r²SCAN on HSE06 geometries predicts that Os<sub>Hf</sub> in monoclinic HfO<sub>2</sub> [P2<sub>1</sub>/c] (charge +3, spin 1/2, about C1 symmetry, nucleus: O with 1 Os at 1.95 Å and 3 Hf at 2.23 to 2.37 Å, 1.95 Å from the atom with the most spin) (remark: in a test radical the isotropic part was over 25% off the all-electron value) has an isotropic ¹⁷O hyperfine coupling a of -6.47 MHz and an axial ¹⁷O hyperfine coupling b (A∥ = a + 2b) of -8.82 MHz.
r²SCAN on HSE06 geometries gives Hf<sub>Al</sub> in θ-Al<sub>2</sub>O<sub>3</sub> (charge 0, spin 1/2, on the Al site with 6 O at a mean 1.93 Å, about Cs symmetry, nucleus: O with 3 Al at 1.75 to 1.88 Å, 3.43 Å from the atom with the most spin) (remark: in a test radical the isotropic part was over 25% off the all-electron value) an isotropic ¹⁷O hyperfine coupling a of -31.2 MHz and an axial ¹⁷O hyperfine coupling b (A∥ = a + 2b) of -2.98 MHz.
PBEsol on HSE06 geometries predicts that the (V<sub>O</sub>–Ge<sub>Zr</sub>) defect complex in monoclinic O<sub>2</sub>Zr (charge -1, spin 1/2, on the O site with 3 Zr at a mean 2.09 Å, about C1 symmetry, nucleus: O with 3 Zr at 2.06 to 2.16 Å, 2.76 Å from the atom with the most spin) has an isotropic ¹⁷O hyperfine coupling a of -9.38 MHz, an axial ¹⁷O hyperfine coupling b (A∥ = a + 2b) of -1.18 MHz, a quadrupole coupling eQVzz/h of ¹⁷O of -1.03 MHz and a net spin on the atom (in its Voronoi cell) of 0.017 electrons.